DFT results

r2SCAN+U predicts that Cs1 I8 Na2 Np1 (P2/m) has an absolute value of the nuclear quadrupole coupling constant of sodium of 0.870 MHz and a highest pure quadrupole resonance frequency of sodium of 0.437 MHz.